{"formula": "reaction Mo(Cp)* → Mo(cyclo[CCHCHCHCH])* + H* on Mo/N-terminated β-Mo2N(001)", "xc": "optB88-vdW//rev-vdW-DF2", "remark": "the same calculation in rev-vdW-DF2 missed its lab check", "forward barrier Ea,fwd, referenced to the adsorbed reactant [eV]": 0.81}
{"formula": "AlH(CH3)Cl* fragmentation step giving AlHCl* + CH3* on a NiAl(110) slab with an Al/Ni mixed termination", "xc": "RPBE//rev-vdW-DF2", "forward barrier Ea,fwd, referenced to the adsorbed reactant [eV]": 0.86, "TS energy vs. gas-phase reactant [eV]": -0.33}